Simulation summary

Formula & System & Theory & Remark & In 3d5/2 core ionization energy (relative to the vacuum level of the surface with no adsorbate, calibrated using one experimental peak) [eV] \\
\hline
hydroxylated cubic bixbyite In$_2$O$_3$(111) (3.4 bridging OH/nm²) & surface In atom (bonded to 5 O; 1.5 Å below the adsorbate-free surface's top heavy atom) beside the adsorbed product of the step O-GaEt2* + H2O → O-GaEt(OH)* + C2H6 (earlier: GaEt3 binds at O-H and loses Et as C2H6), adsorbate coverage of 0.56 per nm² & PBEsol ΔSCF on r2SCAN+rVV10 geometries & its lab check passed, but had no case like this; its calibration, in a metal, may not carry over; the product may have lower forms & 448.68 \\
hydroxylated (0001) surface of α-Al$_2$O$_3$ with a bridging OH density of 15.3 nm⁻² & In atom (in CH3In; bonded to C, and to 3 O of the surface) of the adsorbed product of the step O-H* + O-InMe2* → (O)2InMe* + CH4 (earlier: InMe3 binds at O-H and loses Me as CH4), adsorbate coverage of 0.73 per nm² & PBEsol ΔSCF on r2SCAN+rVV10 geometries & its lab check passed, but had no case like this; its calibration, in a metal, may not carry over; the product may have lower forms & 448.55 \\
(100)-oriented Si$_{0.5}$Ge$_{0.5}$ in the 2×1 dimer reconstruction with one chemisorbed H at every dimer atom & In atom (in Cl3In; bonded to 3 Cl, and to Ge of the surface) of reacted InCl3 (inserted into a surface Ge-Si bond), adsorbate coverage of 0.82 per nm² & PBEsol ΔSCF on r2SCAN+rVV10 geometries & its lab check passed, but had no case like this; one random arrangement of the alloy; its calibration, in a metal, may not carry over; other products may be lower & 449.44 \\
amorphous InGaZnO$_4$ with a surface OH density of 6.9 nm⁻² & surface In atom (bonded to 5 O; 3.8 Å below the adsorbate-free surface's top heavy atom) beside the adsorbed product of the step O-H* + O-AlCl2* → (O)2AlCl* + HCl (earlier: AlCl3 monomer binds at O-H and loses Cl as HCl), adsorbate coverage of 0.86 per nm² & HSE06 ΔSCF on r2SCAN+rVV10 geometries & its lab check passed, but had no case like this; one small patch, and a learned potential made the glass; the surface is metastable, as it has a lower form; its calibration, in a metal, may not carry over; the product may have lower forms & 449.27 \\
bare (110) face of In$_{0.5}$Ga$_{0.5}$As & surface In atom (bonded to 3 As, and to 2 F of the adsorbate; 2.4 Å below the adsorbate-free surface's top heavy atom) beside reacted ClF3 (split into Cl (on As and In), F (on Ga), F (on In) and F (on Ga and In)), adsorbate coverage of 0.69 per nm² & PBEsol ΔSCF on r2SCAN+rVV10 geometries & its lab check passed, but had no case like this; the alloy is an ordered stand-in; its calibration, in a metal, may not carry over; other products may be lower & 449.06 \\
bare (110) face of InP & surface In atom (bonded to 3 P, and to N of the adsorbate; 0.1 Å below the adsorbate-free surface's top heavy atom) beside the adsorbed product of the step Ti(NMe2)4 → Ti(NMe2)3* + NMe2*, adsorbate coverage of 0.68 per nm² & r2SCAN ΔSCF on r2SCAN+rVV10 geometries & its lab check passed, but had no case like this; its calibration, in a metal, may not carry over; the product may have lower forms & 448.92 \\
clean monoclinic ZrO$_2$($\bar{1}$11) slab & In atom (bonded to 3 C, and to O of the surface) of intact adsorbed InMe3, adsorbate coverage of 0.75 per nm² & r2SCAN ΔSCF on r2SCAN+rVV10 geometries & its lab check passed, but had no case like this; its calibration, in a metal, may not carry over & 448.80 \\
α-cristobalite SiO$_2$(101) with 4.9 Q³ silanols/nm² & In atom (in C6H18ClInSbSi2; bonded to Cl and Sb, and to 2 O of the surface) of the adsorbed product of the step O-InCl2* + Sb(SiMe3)3 → O-InCl(Sb(SiMe3)2)* + SiMe3Cl (earlier: InCl3 monomer binds at O-H and loses Cl as HCl), adsorbate coverage of 0.61 per nm² & PBEsol ΔSCF on r2SCAN+rVV10 geometries & its lab check passed, but had no case like this; its calibration, in a metal, may not carry over; the product may have lower forms; less sure, as electrons probably drifted into a level that the hole pulls down & 450.70 \\